Computed values

We ran r2SCAN ΔSCF on r2SCAN+rVV10 geometries on a surface Ta atom (bonded to 5 N, and to 2 C of the adsorbate; 0.6 Å below the adsorbate-free surface's top heavy atom; one of 2 alike) beside intact adsorbed pyridine on bare cubic TaN(100), distorted (coverage 0.65 per nm²) (remark: its lab check passed, but had no case like this; the thin slab distorts; the surface is metastable, as it has a lower form; the slab is probably too thin, so it may be 0.4 eV off) and found that its Ta 4f7/2 chemical shift referenced to the substrate's own Ta 4f7/2 line is -0.11 eV, its Ta 4f7/2 CLS in the initial-state approximation, relative to the substrate peak is -0.18 eV and its final-state term of ΔEB(Ta 4f7/2) relative to the substrate peak is 0.07 eV.